Simulation summary

We ran DFT-r2SCAN on In2Ir (I4/mcm) and found that its states at Fermi level with spin-orbit coupling is 0.46 per eV per atom.

We ran r2SCAN+SOC on Ca8In2SiN4 (Ibam) and found that its valence spin splitting is 0.00 meV, its valence spin splitting coefficient α is 0.00 eV Å, its conduction spin splitting is 0.00 meV and its conduction spin splitting coefficient α is 0.00 eV Å.

We ran r2SCAN+rVV10 on PuU3Tl3Te8 (R-3m) and found that its volume is 37.2 Å³/atom.

We ran DFT-r2SCAN on Al2TaTi (P4/mmm) (remark: metallic, and in good metals electrons carry most of the heat) and found that its bulk over shear modulus is 1.80, its longitudinal sound speed is 5.91 km/s, its transverse sound speed is 3.34 km/s, its mean sound speed is 3.71 km/s, its Debye temperature is 437 K and its minimum lattice thermal conductivity is 1.1 W/(m K).

We ran DFT-r2SCAN on La5Al (Cmmm) and found that its mean Bader charge (La) is 0.30 e and its mean Bader charge (Al) is -1.51 e.

When BaGeS3 (P21/c) is calculated with r2SCAN+rVV10, the mean Bader charge (Ba) is 1.53 e, the mean Bader charge (Ge) is 1.42 e and the mean Bader charge (S) is -0.98 e.

We ran r2SCAN+rVV10 shifted to the HSE06 gap on NpInPb2Cl8 (P2/m) and found that its refractive index at 589 nm (at 9° from c) is 1.94, its refractive index at 589 nm (along b) is 2.01 and its refractive index at 589 nm (nearly perpendicular to the bc plane) is 2.02.

When Ru2SrAsP (I4mm) is calculated with DFT-r2SCAN (remark: metallic, and in good metals electrons carry most of the heat), the bulk over shear modulus is 1.87, the longitudinal sound speed is 4.74 km/s, the transverse sound speed is 2.65 km/s, the mean sound speed is 2.95 km/s, the Debye temperature is 328 K and the minimum lattice thermal conductivity is 0.78 W/(m K).